Relaxed structures from a DFT study of these cases:
- an O vacancy with 2 N in place of 2 O beside it near the interface of amorphous HfO2 on amorphous Al2O3
- an O vacancy near the interface of amorphous HfO2 on amorphous Al2O3

They can include metastable forms and reference structures, such as a clean host or a free molecule. Learned potentials proposed many of the starting structures, and made any amorphous part.

A periodic cell (Al52Hf40N2O155, charge +4, net moment 2 μB), relaxed in r2SCAN:
249
Lattice="11 0 0 0 11 0 0 0 23.3476" pbc="T T T"
Al 3.336 7.168 0.028
O 0.774 4.5 0.139
Hf 0.093 6.538 0.245
Hf 1.226 9.47 0.314
Hf 4.715 2.267 0.434
O 9.686 3.106 0.51
O 3.789 5.461 0.548
O 2.463 0.138 0.581
O 7.13 7.246 0.641
Hf 8.195 1.854 0.8
Hf 4.522 10.007 1.02
O 10.096 8.231 1.147
Hf 8.098 8.931 1.055
O 1.817 7.608 1.184
O 4.43 7.84 1.359
O 8.605 10.989 1.467
O 7.524 4.974 1.565
O 0.963 1.897 1.656
Hf 5.439 5.805 1.767
O 6.341 9.805 1.773
O 5.103 3.747 1.928
O 4.449 1.119 2.025
O 10.227 5.646 2.021
Hf 0.057 3.724 2.1
O 0.954 9.83 2.356
Hf 2.312 0.674 2.738
O 7.109 1.801 2.661
O 1.731 4.379 2.834
O 3.524 9.917 2.832
Hf 2.959 7.983 3.063
Hf 10.732 8.292 3.123
O 8.465 9.045 3.143
Hf 8.479 5.295 3.294
Hf 7.399 10.896 3.285
O 4.028 6.325 3.409
O 6.642 6.503 3.442
O 9.552 3.503 3.535
Hf 5.234 2.602 3.628
O 1.271 7.114 3.605
O 3.396 1.826 4.083
O 9.447 6.991 4.168
O 7.079 4.053 4.326
O 1.164 0.854 4.393
Hf 2.526 5.129 4.406
O 8.889 0.567 4.511
O 4.447 4.204 4.516
Hf 7.448 8.013 4.688
O 6.317 9.824 4.684
O 10.791 9.141 4.944
Hf 8.349 2.542 5.012
O 6.373 1.679 5.216
Hf 5.715 5.622 5.332
O 3.101 8.292 5.266
Hf 10.688 0.101 5.44
O 1.752 3.556 5.449
O 7.751 6.158 5.707
O 5.692 7.635 5.755
O 1.23 6.108 5.856
Hf 2.5 1.665 5.995
Hf 4.664 9.392 6
O 4.07 0.306 6.097
O 10.23 2.084 6.139
Hf 10.32 7.256 6.11
O 9.994 5.184 6.235
O 8.544 8.725 6.192
O 3.814 5.707 6.462
O 4.134 2.818 6.744
O 1.336 0.067 6.815
O 8.126 3.232 6.897
Hf 0.664 4.265 6.964
Hf 2.544 7.25 7.03
Hf 5.563 1.393 7.154
O 6.191 5.076 7.272
O 0.757 8.244 7.308
O 9.829 10.709 7.419
Hf 8.266 5.166 7.451
O 7.628 0.909 7.62
Hf 7.865 9.924 7.609
O 5.815 10.184 7.633
O 1.594 2.545 7.811
O 9.348 7.026 7.898
O 3.638 8.795 7.867
Hf 9.399 1.834 8.03
Hf 4.488 4.356 8.019
O 1.74 5.501 8.256
Hf 0.578 10.016 8.347
O 10.167 3.833 8.398
O 3.945 1.028 8.743
O 5.829 2.865 8.684
O 10.952 0.901 9.406
O 4.193 5.948 9.436
O 8.364 9.422 9.436
Hf 4.248 10.138 9.423
O 8.292 5.425 9.581
Hf 1.998 1.764 9.656
O 3.388 3.513 9.665
O 2.065 10.48 9.67
Hf 9.404 7.452 9.855
O 0.003 8.703 9.904
O 8.87 2.257 9.975
O 5.736 8.648 10.046
Hf 2.27 5.305 10.155
Hf 9.625 4.135 10.294
O 5.823 0.24 10.441
Hf 5.061 2.226 10.43
O 2.266 7.322 10.434
O 0.951 3.727 10.513
Hf 4.411 7.383 10.849
O 10.537 6.036 10.867
Hf 7.16 9.818 11.076
O 3.408 1.384 11.194
O 3.603 9.25 11.224
Hf 10.083 0.986 11.364
O 8.287 7.862 11.441
Hf 1.492 9.051 11.367
O 5.27 3.672 11.724
O 1.072 1.528 11.767
O 8.139 0.464 11.941
O 3.327 5.789 12.13
O 5.869 6.523 12.105
O 10.889 10.181 12.076
N 10.002 3.08 12.165
Al 0.878 3.331 12.28
Al 4.918 5.093 12.608
Al 10.675 6.251 12.619
Al 2.649 1.218 12.779
Al 7.352 7.264 12.825
O 0.895 7.567 12.841
O 6.808 9.078 12.924
O 0.89 5.023 13.066
O 8.97 5.962 13.236
O 2.102 10.38 13.227
O 2.273 2.978 13.384
Al 8.201 1.317 13.547
O 6.621 2.545 13.525
Al 2.313 6.608 13.472
O 4.236 0.63 13.588
O 9.921 0.775 13.714
O 3.485 7.978 13.861
Al 0.337 10.623 13.857
N 6.706 3.817 13.993
Al 8.508 4.492 14.154
Al 3.617 9.905 14.206
O 8.905 2.807 14.343
Al 5.529 1.38 14.439
O 4.753 5.481 14.361
O 6.996 0.378 14.551
O 6.842 7.181 14.627
Al 6.842 9.585 14.611
Al 1.69 4.098 14.742
O 1.022 1.147 14.899
Al 4.898 7.362 14.868
Al 10.443 2.084 14.995
O 2.2 5.806 15.082
O 5.17 9.285 15.081
O 10.825 9.616 15.213
O 10.974 3.852 15.308
Al 5.431 4.257 15.395
O 8.224 9.122 15.612
O 5.126 2.514 15.733
O 8.447 5.172 15.802
O 3.257 10.788 15.772
Al 8.228 7.279 15.883
O 2.5 3.164 16.033
Al 2.332 1.308 16.07
O 10.032 7.028 16.08
O 9.748 1.174 16.345
Al 10.356 5.188 16.449
Al 9.343 10.355 16.381
O 4.332 7.095 16.535
Al 0.109 8.409 16.487
Al 2.454 6.256 16.831
O 5.915 4.801 16.993
O 1.695 7.904 17.137
Al 4.286 10.262 17.154
O 0.832 5.513 17.343
O 7.322 2.791 17.421
Al 7.718 4.656 17.404
O 7.387 7.052 17.441
Al 5.6 2.22 17.466
Al 8.628 1.622 17.61
O 10.369 9.607 17.636
O 8.059 10.961 17.597
O 5.434 0.529 17.667
Al 5.62 7.468 17.719
O 2.643 1.498 17.773
Al 2.619 3.343 17.834
O 9.632 4.394 17.916
O 5.508 9.176 17.87
O 3.277 5.102 17.952
O 2.902 10.042 18.244
O 4.476 3.089 18.559
Al 4.971 4.905 18.575
Al 6.759 10.29 18.597
Al 2.095 8.605 18.727
O 1.196 3.493 18.916
Al 0.244 5.023 19.02
O 7.668 5.108 19.13
O 9.223 2.052 19.179
O 5.37 6.551 19.17
Al 10.701 10.338 19.234
Al 2.683 0.483 19.32
Al 8.004 6.992 19.281
O 7.568 8.868 19.426
O 0.852 0.625 19.51
O 9.726 6.93 19.495
Al 8.871 3.835 19.634
O 0.694 8.976 19.718
O 3.105 7.893 19.944
O 1.142 6.262 19.96
O 6.736 0.422 20.1
Al 0.969 2.286 20.199
O 2.724 1.972 20.347
O 5.372 4.44 20.352
O 9.463 10.748 20.39
Al 8.295 1.259 20.546
Al 3.968 3.18 20.477
O 10.339 4.237 20.534
Al 0.002 7.543 20.478
O 3.818 10.634 20.536
Al 2.713 6.303 20.799
O 7.87 3.035 20.882
Al 5.763 6.114 21.024
O 7.3 7.013 21.022
O 2.986 4.526 21.147
Al 4.016 8.878 21.15
Al 7.277 8.77 21.161
Al 5.326 0.289 21.274
O 5.095 2.229 21.46
O 5.691 9.382 21.546
Al 6.415 3.497 21.669
O 4.353 6.973 21.739
O 0.473 2.397 21.914
Al 9.59 10.626 22.136
O 0.113 8.087 22.187
O 8.533 1.015 22.321
Al 10.416 3.872 22.34
O 1.967 6.348 22.446
O 8.424 9.308 22.421
O 6.423 5.113 22.452
O 9.493 5.556 22.704
O 3.144 8.975 22.782
Al 2.532 4.558 22.929
O 0.139 10.953 22.875
O 5.193 0.372 23.056
O 2.844 2.785 23.244
Al 1.365 1.527 23.269
O 6.646 2.723 23.314
Al 7.833 5.752 23.308

A periodic cell (Al52Hf40N2O155, charge +2), relaxed in r2SCAN:
249
Lattice="11 0 0 0 11 0 0 0 23.3476" pbc="T T T"
Al 3.339 7.159 0.021
O 0.777 4.493 0.134
Hf 0.093 6.531 0.239
Hf 1.222 9.461 0.316
Hf 4.716 2.263 0.432
O 9.689 3.091 0.499
O 3.79 5.45 0.538
O 2.456 0.129 0.576
O 7.135 7.239 0.639
Hf 8.193 1.842 0.794
Hf 4.514 9.997 1.014
O 10.096 8.224 1.139
Hf 8.095 8.927 1.051
O 1.814 7.595 1.176
O 4.429 7.832 1.355
O 8.607 10.98 1.461
O 7.517 4.966 1.576
O 0.965 1.895 1.655
Hf 5.422 5.796 1.787
O 6.338 9.804 1.757
O 5.096 3.738 1.929
O 4.436 1.113 2.02
O 10.223 5.637 2.017
Hf 0.053 3.725 2.106
O 0.944 9.822 2.351
O 7.089 1.781 2.634
Hf 2.31 0.674 2.746
O 3.512 9.909 2.82
O 1.712 4.371 2.868
Hf 2.946 7.975 3.086
Hf 10.715 8.287 3.126
O 8.455 9.03 3.136
Hf 8.469 5.282 3.317
Hf 7.386 10.886 3.296
O 4.001 6.305 3.38
O 9.549 3.491 3.537
O 6.628 6.485 3.452
Hf 5.235 2.593 3.637
O 1.252 7.114 3.607
O 3.389 1.834 4.083
O 9.445 6.98 4.169
O 7.076 4.025 4.325
O 1.17 0.834 4.402
Hf 2.534 5.115 4.441
O 8.893 0.541 4.491
O 4.462 4.207 4.52
Hf 7.45 7.994 4.695
O 6.298 9.789 4.659
O 10.787 9.13 4.944
Hf 8.351 2.513 5.027
O 6.378 1.638 5.191
O 3.113 8.259 5.263
Hf 5.74 5.599 5.377
Hf 10.691 0.088 5.463
O 1.754 3.552 5.479
O 7.773 6.119 5.694
O 5.71 7.61 5.775
O 1.265 6.109 5.879
Hf 2.499 1.653 6.021
Hf 4.654 9.364 6.015
O 4.062 0.278 6.075
O 10.206 2.048 6.125
Hf 10.339 7.261 6.131
O 8.539 8.72 6.186
O 10.034 5.197 6.263
O 3.835 5.684 6.482
O 4.145 2.801 6.74
O 1.325 0.05 6.828
O 8.129 3.232 6.887
Hf 0.696 4.274 7.029
Hf 2.551 7.211 7.107
Hf 5.554 1.353 7.169
O 6.226 5.075 7.307
O 0.778 8.243 7.322
O 9.826 10.688 7.428
Hf 8.31 5.154 7.492
O 7.629 0.892 7.597
Hf 7.868 9.905 7.629
O 5.824 10.158 7.621
O 1.582 2.52 7.806
O 9.356 7.052 7.899
O 3.65 8.778 7.87
Hf 9.4 1.828 8.047
Hf 4.514 4.335 8.047
O 1.766 5.508 8.306
O 10.161 3.819 8.393
Hf 0.56 10.014 8.395
O 3.958 0.981 8.722
O 5.842 2.826 8.658
O 10.934 0.919 9.404
O 4.215 5.945 9.44
O 8.35 9.401 9.45
Hf 4.254 10.106 9.468
O 3.376 3.465 9.604
O 8.322 5.453 9.588
Hf 1.981 1.757 9.684
O 2.057 10.476 9.688
Hf 9.375 7.421 9.893
O 0 8.682 9.92
O 8.824 2.256 9.95
O 5.738 8.632 10.077
Hf 2.348 5.272 10.242
O 5.82 0.205 10.445
Hf 5.071 2.207 10.42
Hf 9.674 4.109 10.361
O 0.97 3.746 10.492
O 2.27 7.283 10.491
O 10.501 6.047 10.925
Hf 4.439 7.347 10.915
Hf 7.176 9.822 11.125
O 3.407 1.371 11.188
O 3.591 9.221 11.245
Hf 10.009 1.101 11.402
Hf 1.462 9.049 11.414
O 5.207 3.77 11.497
O 8.32 7.917 11.503
O 1.06 1.539 11.742
O 8.104 0.473 11.959
O 5.945 6.541 12.126
O 10.87 10.216 12.088
N 9.929 3.122 12.179
O 3.438 5.772 12.171
Al 0.788 3.325 12.272
Al 5.181 5.014 12.696
Al 10.667 6.255 12.675
Al 2.619 1.239 12.771
Al 7.392 7.279 12.883
O 0.915 7.569 12.879
O 0.916 5.035 13.041
O 6.764 9.092 12.969
O 2.083 10.397 13.212
O 6.588 2.553 13.314
O 8.959 6.007 13.31
O 2.238 2.984 13.351
Al 2.375 6.599 13.461
O 4.205 0.665 13.604
Al 8.13 1.437 13.568
O 9.853 0.834 13.727
N 6.588 4.01 13.733
Al 0.294 10.678 13.843
O 3.511 8.021 13.878
Al 8.423 4.425 14.125
Al 3.591 9.943 14.203
Al 5.549 1.481 14.331
O 4.749 5.572 14.424
O 6.953 0.413 14.546
Al 6.819 9.636 14.648
O 8.705 2.773 14.661
Al 1.677 4.103 14.702
O 6.82 7.234 14.678
O 0.979 1.18 14.856
Al 4.889 7.369 14.904
Al 10.361 2.119 15.001
O 2.191 5.813 15.075
O 5.14 9.362 15.199
O 10.82 9.647 15.208
O 10.948 3.876 15.264
Al 5.558 4.308 15.323
O 8.221 9.149 15.622
O 5.18 2.579 15.674
O 8.438 5.21 15.804
O 3.17 10.781 15.758
Al 8.227 7.284 15.888
Al 2.278 1.308 16.043
O 2.463 3.159 16.008
O 10.037 7.048 16.08
O 9.843 1.16 16.417
Al 10.336 5.197 16.414
Al 9.361 10.372 16.378
Al 0.112 8.424 16.466
O 4.309 7.144 16.579
Al 2.446 6.254 16.816
O 5.939 4.824 16.98
Al 4.334 10.216 17.034
O 1.686 7.902 17.129
O 0.823 5.505 17.324
Al 5.606 2.222 17.397
Al 7.729 4.651 17.395
O 7.324 2.799 17.465
O 7.395 7.089 17.463
O 5.428 0.528 17.599
Al 8.651 1.642 17.596
O 10.369 9.595 17.637
O 8.067 10.984 17.593
O 2.616 1.502 17.747
Al 5.626 7.479 17.735
Al 2.612 3.34 17.798
O 9.644 4.386 17.907
O 3.27 5.098 17.939
O 5.522 9.182 17.91
O 2.961 10.031 18.205
O 4.48 3.082 18.519
Al 4.972 4.898 18.533
Al 6.765 10.306 18.582
Al 2.125 8.617 18.698
O 1.204 3.489 18.915
Al 0.246 5.013 18.997
O 7.69 5.123 19.125
O 9.238 2.055 19.181
O 5.359 6.537 19.169
Al 10.713 10.332 19.221
Al 2.715 0.472 19.267
Al 8.022 7.01 19.269
O 7.596 8.895 19.432
O 0.878 0.605 19.5
O 9.739 6.947 19.498
Al 8.875 3.837 19.624
O 0.723 8.976 19.704
O 1.15 6.246 19.949
O 3.106 7.889 19.936
O 6.734 0.429 20.093
Al 0.996 2.264 20.18
O 2.75 1.958 20.317
O 5.387 4.424 20.325
Al 3.985 3.173 20.438
O 9.483 10.753 20.386
Al 8.302 1.259 20.53
O 10.337 4.247 20.533
Al 0.03 7.544 20.462
O 3.82 10.625 20.527
Al 2.723 6.292 20.781
O 7.88 3.033 20.88
Al 5.771 6.104 20.997
O 7.295 7.021 21.003
O 3.002 4.514 21.135
Al 4.019 8.873 21.139
Al 7.279 8.774 21.153
Al 5.323 0.287 21.265
O 5.096 2.226 21.453
O 5.693 9.38 21.548
Al 6.418 3.49 21.654
O 4.36 6.963 21.729
O 0.487 2.389 21.898
Al 9.59 10.622 22.129
O 0.124 8.081 22.179
O 8.526 1.007 22.312
Al 10.419 3.864 22.328
O 6.436 5.107 22.43
O 1.972 6.337 22.432
O 8.426 9.304 22.416
O 9.489 5.548 22.71
O 3.146 8.966 22.777
Al 2.535 4.55 22.912
O 0.133 10.948 22.879
O 5.181 0.369 23.05
O 2.844 2.777 23.24
Al 1.364 1.52 23.267
O 6.646 2.72 23.306
Al 7.828 5.737 23.32

A periodic cell (Al52Hf40N2O155, charge +3, net moment 3 μB), relaxed in r2SCAN:
249
Lattice="11 0 0 0 11 0 0 0 23.3476" pbc="T T T"
Al 3.322 7.155 0.035
O 0.765 4.505 0.15
Hf 0.075 6.545 0.23
Hf 1.205 9.483 0.338
Hf 4.707 2.294 0.448
O 9.682 3.087 0.52
O 3.777 5.447 0.547
O 2.438 0.153 0.555
O 7.118 7.237 0.655
Hf 8.187 1.842 0.816
Hf 4.527 9.989 0.977
O 10.078 8.228 1.14
Hf 8.087 8.921 1.069
O 1.749 7.595 1.203
O 4.428 7.821 1.348
O 8.596 10.973 1.48
O 7.514 4.97 1.599
O 0.978 1.918 1.668
Hf 5.408 5.818 1.818
O 6.331 9.8 1.794
O 4.44 1.143 2.021
O 5.097 3.752 1.964
O 10.229 5.665 2.041
Hf 0.073 3.747 2.122
O 0.919 9.829 2.374
Hf 2.34 0.692 2.73
O 7.112 1.771 2.691
O 3.482 9.929 2.701
O 1.701 4.381 2.95
Hf 2.949 7.997 3.092
Hf 10.733 8.241 3.11
O 8.468 9.012 3.157
Hf 8.47 5.271 3.334
Hf 7.398 10.857 3.322
O 3.991 6.296 3.376
O 9.552 3.477 3.533
O 6.627 6.47 3.496
Hf 5.278 2.608 3.657
O 1.259 7.094 3.714
O 3.457 1.798 4.112
O 9.46 6.968 4.197
O 7.079 3.99 4.346
O 1.215 0.855 4.405
O 8.929 0.527 4.516
Hf 2.577 5.149 4.492
O 4.482 4.211 4.569
Hf 7.494 7.961 4.732
O 6.367 9.76 4.734
Hf 8.368 2.495 5.019
O 3.22 8.447 5.037
O 10.815 9.101 4.957
O 6.426 1.614 5.257
Hf 10.74 0.06 5.426
O 1.857 3.518 5.494
Hf 5.748 5.572 5.464
O 7.786 6.053 5.693
O 5.757 7.574 5.858
Hf 2.587 1.608 6.009
O 1.39 6.062 6.048
Hf 4.655 9.298 6.026
O 4.159 0.263 6.108
O 10.087 5.111 6.121
Hf 10.536 7.198 6.085
O 10.268 2.034 6.175
O 8.586 8.63 6.245
O 3.864 5.652 6.602
O 1.406 0.008 6.788
O 4.241 2.78 6.819
O 8.161 3.173 6.904
Hf 0.694 4.185 6.965
Hf 5.62 1.306 7.224
O 0.923 8.182 7.34
O 6.3 4.995 7.375
Hf 8.39 5.122 7.411
O 9.889 10.645 7.399
Hf 2.606 6.962 7.596
Hf 7.904 9.885 7.589
O 7.699 0.884 7.723
O 5.862 10.175 7.692
O 1.584 2.458 7.798
O 9.558 6.919 7.862
O 3.696 8.707 7.883
Hf 9.466 1.794 8.048
Hf 4.636 4.202 8.178
Hf 0.666 9.946 8.302
O 10.141 3.81 8.362
O 1.511 5.395 8.446
O 3.862 0.907 8.668
O 5.854 2.687 8.914
O 4.071 5.957 9.248
O 0.012 0.796 9.356
O 8.379 9.293 9.38
Hf 4.291 10.078 9.417
O 8.355 5.446 9.543
Hf 2.142 1.706 9.588
O 3.24 3.524 9.59
O 2.104 10.394 9.719
Hf 9.415 7.417 9.826
O 5.768 8.534 9.95
O 0 8.701 9.897
O 9.072 2.26 10.141
O 2.269 7.308 10.144
Hf 9.705 4.184 10.274
Hf 2.276 5.197 10.288
O 5.811 0.074 10.467
O 0.866 3.714 10.559
Hf 5.363 2.17 10.839
Hf 4.454 7.309 10.76
O 10.541 6.058 10.924
Hf 7.167 9.667 11.052
O 3.513 1.478 11.227
O 3.64 9.108 11.238
Hf 10.206 0.709 11.259
Hf 1.539 8.942 11.318
O 8.282 7.818 11.432
O 5.082 3.987 11.456
O 8.281 0.237 11.745
O 1.061 1.495 11.747
O 3.349 5.919 12.117
O 5.878 6.674 12.11
O 10.934 10.045 12.103
Al 0.882 3.243 12.289
N 9.956 3.388 12.333
O 6.466 2.004 12.638
Al 5.127 5.168 12.706
Al 10.714 6.248 12.679
Al 2.682 1.209 12.773
O 1.029 7.49 12.809
Al 7.391 7.289 12.895
O 6.861 9.104 12.985
O 0.824 4.907 13.058
Al 8.07 1.305 13.241
O 2.096 10.438 13.213
O 9.014 6.102 13.339
O 2.26 2.936 13.39
O 9.903 0.899 13.504
O 4.216 0.638 13.631
Al 2.499 6.69 13.557
N 6.564 4.511 13.797
Al 0.335 10.682 13.857
O 3.492 8.126 13.984
Al 5.623 1.518 14.142
Al 8.351 4.602 14.146
O 8.668 2.85 14.158
Al 3.587 9.987 14.249
O 4.538 5.688 14.409
O 7.049 0.475 14.519
Al 6.83 9.714 14.642
Al 1.604 4.11 14.722
O 6.797 7.215 14.694
O 0.885 1.186 14.9
Al 10.274 2.142 14.88
Al 4.896 7.475 14.959
O 2.07 5.843 15.081
O 5.173 9.424 15.211
O 10.761 9.661 15.172
O 10.86 3.854 15.278
Al 5.46 4.438 15.296
O 5.248 2.652 15.492
O 8.181 9.174 15.643
O 8.452 5.196 15.844
O 3.116 10.799 15.779
Al 8.191 7.339 15.925
O 2.432 3.182 16.009
Al 2.22 1.328 16.059
O 9.989 7.089 16.121
O 9.595 1.231 16.231
Al 10.288 5.211 16.449
Al 9.289 10.414 16.37
Al 0.069 8.472 16.474
O 4.293 7.208 16.608
Al 2.373 6.281 16.833
O 5.886 4.868 16.96
O 1.641 7.936 17.131
Al 4.305 10.281 17.06
Al 5.562 2.285 17.276
O 0.777 5.521 17.333
O 7.283 2.843 17.389
Al 7.675 4.679 17.407
O 5.401 0.6 17.526
O 7.352 7.113 17.482
Al 8.565 1.664 17.581
O 10.366 9.705 17.608
O 8.041 10.993 17.625
O 2.566 1.525 17.754
Al 2.588 3.363 17.809
Al 5.589 7.536 17.783
O 9.617 4.403 17.942
O 3.229 5.137 17.928
O 5.487 9.244 17.949
O 2.933 10.064 18.221
O 4.454 3.117 18.454
Al 4.93 4.93 18.527
Al 6.758 10.317 18.623
Al 2.096 8.647 18.704
O 1.183 3.518 18.923
Al 0.21 5.032 19.019
O 7.649 5.132 19.132
O 9.18 2.063 19.152
O 5.322 6.559 19.186
Al 10.688 10.376 19.234
Al 2.686 0.5 19.286
Al 7.993 7.014 19.294
O 0.853 0.641 19.528
O 9.712 6.945 19.5
O 7.569 8.899 19.458
Al 8.854 3.849 19.629
O 0.674 8.995 19.684
O 3.07 7.917 19.946
O 1.124 6.267 19.956
O 6.704 0.442 20.102
Al 0.985 2.305 20.2
O 2.742 1.992 20.309
O 5.363 4.431 20.311
Al 3.975 3.2 20.447
O 9.453 10.774 20.397
Al 8.279 1.27 20.539
O 10.318 4.24 20.546
Al -0.001 7.564 20.462
O 3.792 10.647 20.546
Al 2.697 6.314 20.791
O 7.867 3.041 20.885
Al 5.74 6.106 21.01
O 7.265 7.025 21.017
O 2.98 4.535 21.135
Al 7.245 8.775 21.183
Al 3.987 8.889 21.154
Al 5.297 0.312 21.277
O 5.082 2.247 21.457
O 5.66 9.393 21.578
Al 6.409 3.494 21.666
O 4.331 6.972 21.732
O 0.478 2.405 21.914
Al 9.563 10.63 22.144
O 0.097 8.093 22.174
O 8.5 1.016 22.325
Al 10.396 3.868 22.352
O 6.414 5.109 22.433
O 1.953 6.35 22.444
O 8.399 9.311 22.431
O 9.465 5.541 22.723
O 3.12 8.963 22.795
Al 2.522 4.561 22.918
O 0.103 10.954 22.895
O 5.188 0.402 23.058
O 2.835 2.794 23.24
Al 1.356 1.539 23.276
O 6.644 2.734 23.326
Al 7.806 5.731 23.338
